Simulation summary

The (110) facet of ZnHf3O (Cmcm, orthorhombic) (9.6-Å-thick slab) was studied in vdW-DF-C09, where its DOS within ~0.2 eV of EF equals 0.903 states/eV per atom.